DFT results

At the r2SCAN with HSE06 band edges level, the point defect C_i in FeSi-type ruthenium monosilicide (remark: an unsure finite-size correction; a lower state may be missing; spin-orbit coupling matters here, and is left out; this method missed its lab check) shows a transition level above valence band (+2/0) of 0.32 eV and a transition level below conduction band (+2/0) of 0.42 eV.
At the G0W0 from r2SCAN + r2SCAN relaxation energies level, the point defect Ta_i in t-zirconium(IV) oxide (remark: a lower state may be missing; spin-orbit coupling matters here, and is left out; less sure for a partly filled d or f shell; the host's gap may be too narrow; not converged with the cell's size; not checked against measurements) shows a transition level above valence band (+3/+1) of 3.67 eV.